Cd2Ga2O5 (P-3m1, #164) / rev-vdW-DF2 / calculated band gap 0.70 eV